Calculated properties

At the r²SCAN+rVV10 level, MeOH adsorbed on hydroxylated monoclinic HfO2(001), with 7.6 bridging OH per nm² (coverage 0.95 per nm², intact) shows a net Bader charge on the adsorbate of 0.02 e and a vacuum level shift on adsorption of -0.54 eV. At the rev-vdW-DF2 level, H atom adsorbed on Ru(10-15) at an O precoverage of 13.3 nm⁻² (1.35 nm² cell) (remark: the layer rearranges into a higher form than its reference, and a lower one may exist; the search may have missed a lower arrangement of the layer) shows a net Bader charge on the adsorbate of -0.15 e, a work function change on adsorption of -0.12 eV and a highest harmonic wavenumber of the adsorbate of 1458 cm-1. According to r²SCAN+rVV10, SiCl$_4$ adsorbed on a bare IrO$_2$(110) slab (coverage 0.83 per nm², intact) (remark: the thin slab distorts; at best metastable, as a reacted form is lower in r2SCAN+rVV10) has a net Bader charge on the adsorbate of 0.26 e and a work function change on adsorption of -1.10 eV. At the rev-vdW-DF2 level, SiHF$_2$ adsorbate on Si-terminated RhSi(011) with the MnP structure (lattice axes b < a < c) shows a net Bader charge on the adsorbate of 0.18 e, a work function change on adsorption (one adsorbate per 1.58 nm²) of 0.22 eV and a highest harmonic wavenumber of the adsorbate of 1454 cm-1.